Calculated properties

Compound & Symmetry & System & Theory & Strain-induced change in total energy [meV per atom] & Mean biaxial stress (tension positive) [GPa] \\
\hline
Ba2PdNiSb2 & P-6m2 & -1.2% biaxial strain in the (0001) plane & MACE-MPA-0 (machine-learned potential) & 3.657 & -1.689 \\